DFT results

crystal; space group; case; expt.; method; remark; result
CaLa2TiO6; #148; -; -; HSE06; -; "length of lattice vector a 5.845 angstrom; cell parameter along the c axis 13.75 angstrom; mass density 5.653 g cm⁻³; mean nearest-neighbour distance 2.074 angstrom"
Al2Se5; #87; -1% (001) biaxial strain; -; r²SCAN; -; "length of lattice vector a 7.355 angstrom; cell parameter along the c axis 6.422 angstrom; mass density 4.291 g cm⁻³; mean nearest-neighbour distance 2.452 angstrom; shortest Al–neighbor distance in the first coordination shell 2.416 angstrom; longest Al bond length in the first coordination shell 2.416 angstrom"
ordered In0.5Al1.5NAs; #156; -; -; r²SCAN; -; "length of lattice vector a 3.660 angstrom; cell parameter along the c axis 12.00 angstrom; mass density 4.456 g cm⁻³; mean nearest-neighbour distance 2.074 angstrom"
wurtzite BP; #186; ε_[0001] = -1.6%, uniaxial; unstrained BP (cubic, F-43m): density 2.97 g/cm³; r²SCAN; -; "length of lattice vector a 3.190 angstrom; cell parameter along the c axis 5.205 angstrom; mass density 3.025 g cm⁻³; mean nearest-neighbour distance 1.953 angstrom; shortest B–neighbor distance in the first coordination shell 1.953 angstrom; longest B bond length in the first coordination shell 1.954 angstrom"
Fr2ZnF5; #123; -; -; r²SCAN; -; "length of lattice vector a 6.588 angstrom; cell parameter along the c axis 4.180 angstrom; mass density 5.550 g cm⁻³; mean nearest-neighbour distance 2.235 angstrom; shortest Fr–neighbor distance in the first coordination shell 3.160 angstrom; longest Fr bond length in the first coordination shell 3.294 angstrom"
MnZnGe; #129; -; -; r²SCAN; not the ground state; "length of lattice vector a 3.981 angstrom; cell parameter along the c axis 5.958 angstrom; mass density 6.786 g cm⁻³; mean nearest-neighbour distance 2.512 angstrom"
MgSe; P42/mnm; -; MgSe (phase not stated): density 4.21 g/cm³; r²SCAN; -; "length of lattice vector a 7.165 angstrom; cell parameter along the c axis 4.270 angstrom; mass density 3.129 g cm⁻³; mean nearest-neighbour distance 2.555 angstrom; shortest Se–neighbor distance in the first coordination shell 2.555 angstrom; longest Se bond length in the first coordination shell 2.593 angstrom"
Au2AsPO8; C2; +3.6% uniaxial strain along [010]; -; r²SCAN; doubtful: two programs disagree under PBEsol; "length of lattice vector a 7.783 angstrom; lattice parameter b 5.995 angstrom; mean nearest-neighbour distance 1.682 angstrom; shortest As–neighbor distance in the first coordination shell 1.696 angstrom; longest As bond length in the first coordination shell 1.701 angstrom"